Compound  Symmetry  System  Functional  Remark  Result  experimental value
N₂Sc₄Se₃  C2/m  (0 1 0) slab, 3.7 Å thick  HSEsol  -  calculated band gap 3.57 eV  -
2H-molybdenum(IV) telluride  P6₃/mmc  Al substituting for Mo, sublattice concentration 1/8  hybrid DFT (HSE06)  doubtful: the run may have ended in a false, metastable or unconverged electronic or spin state  calculated widest gap in the density of states around EF 0.408 eV; calculated highest occupied to lowest unoccupied eigenvalue gap 0.000 eV; net spin magnetic moment per cell 1 μ_B; maximum local spin moment 0.298 μ_B  undoped MoTe2 (2H, P63/mmc): band gap = 1.0 eV (bulk, indirect)
C₄HfZr₄  I4/m  neutral vacant Zr site, 36-atom simulation cell  DFT (r2SCAN)  -  electronic density of states near the Fermi level (within about 0.4 eV) 0.278 states/eV per atom  -
Sr3LaTa2Fe2O12  P1  F substituting for O (site 3 of 12), 8.33% F  SOGGA  -  electronic density of states near the Fermi level (within about 0.4 eV) 0.307 states/eV per atom; near-EF spin polarization -99.98 %; net spin magnetic moment per cell 8 μ_B; maximum local spin moment 3.596 μ_B  -
Al₈Cr₄Lu  I4/mmm  neutral antisite Cr on the Al sublattice (14-fold site), 26-atom supercell, elemental reference states  MACE-MPA-0 (machine-learned potential)  -  defect formation enthalpy ΔHf 0.95 eV  -
As₂Hf₆V  P6̄2m  (101̄0) slab, 19.1 Å thick  WC  -  calculated band gap 0.00 eV  -
CHf₂Mo₄N₅  C2  neutral vacant Hf site, 36-atom supercell, elemental reference states  MACE-MPA-0 (machine-learned potential)  -  defect formation enthalpy ΔHf 3.24 eV  -
La (lanthanum metal)  -  thin film exposing the (0001) face, ~15 Å thick, outermost La replaced by Ce  DFT (PBEsol)  -  magnetization M 0.34 Bohr magnetons per atom  -
BaGa₃Ni  I4mm  (1 0 0) slab, 6.6 Å thick  DFT (PBEsol)  -  surface energy γ 0.89 J m⁻²  -
V9S8  P1  neutral V vacancy (site 9 of 9), 34-atom cell, V-rich  hybrid DFT (HSE06)  doubtful: it includes the strain energy of another functional's geometry  defect formation enthalpy ΔHf 2.31 eV  -
TiCo8  I4/mmm  neutral Co vacancy (next to 11 Co and 1 Ti), 27-atom cell, Ti-rich  DFT (PBEsol)  doubtful  defect formation enthalpy ΔHf 1.94 eV  -
Ba₆IrPt  R3̄  (112̄0) slab, 11.4 Å thick  hybrid DFT (HSE06)  -  work function φ 2.22 eV  -
BaTiO3  C2/c  (001) surface, 8.9 Å film  r2SCAN+D3(BJ)-ATM  -  surface energy γ 0.81 J m⁻²  -
CaLiSn  P6̄m2  (112̄0) slab, 4.9 Å thick  WC  -  electronic density of states near the Fermi level (within about 0.2 eV) 0.452 states/eV per atom  -
Ge₃O₄Zn  Pm  -  r2SCAN+rVV10  -  volume 14.8 A^3/atom  -
ordered W₀.₅Mo₀.₅Se₀.₅Te₁.₅  Pmm2  neutral vacant Te site (site 3 of 3), 24-atom simulation cell  EV93  -  calculated widest gap in the density of states around EF 0.303 eV; calculated highest occupied to lowest unoccupied eigenvalue gap 0.303 eV  -
FeSi2  Cmce  Cl substituting for Si (site 1 of 2), 1 in 16  DFT (r2SCAN)  -  calculated widest gap in the density of states around EF 0.269 eV; calculated highest occupied to lowest unoccupied eigenvalue gap 0.269 eV  undoped FeSi2 (Cmce): band gap = 0.87 eV (direct, optical absorption)
Cu2SiS3  Cmc21  (110) surface, 16.3 Å film  DFT (LDA)  -  ionization potential 5.46 eV  -
AuCl₂Cs₄H  P2/m  O substituting for Cl (site 1 of 2), sublattice concentration 1/8  hybrid DFT (HSE06)  doubtful  calculated widest gap in the density of states around EF 1.883 eV  -
O₁₀Sn₃Zn₂Zr  Cm  -  DFT (PBEsol)  -  shear modulus (VRH average) 51.56 GPa; E_VRH 138.8 GPa; maximum zone-centre phonon frequency ω_max of the modelled cell 710.7 1/cm; Hill-averaged Poisson ratio 0.345; longitudinal sound velocity vl (polycrystalline) 6.144 km s⁻¹; polycrystalline shear wave velocity 2.986 km s⁻¹  -
Mo₃S₂Se₃Te  Cm  nanosheet, 2L  r2SCAN+D3(BJ)  -  hole conductivity effective mass (directional harmonic mean) 1.773 m0  -
Sb3AsSe8  Cm  -  r2SCAN+D3(BJ)  -  conduction-band effective mass 0.32 m0  -
Br₄Cl₂K₂Nb  C2/m  (0 0 1) slab, 11.8 Å thick  DFT (r2SCAN)  -  surface energy γ 0.09 J m⁻²  -
Cr₄MoNb  F4̄3m  Re substituting for Mo, sublattice concentration 1/4  TPSS  -  electronic density of states near the Fermi level (within about 0.4 eV) 1.287 states/eV per atom  -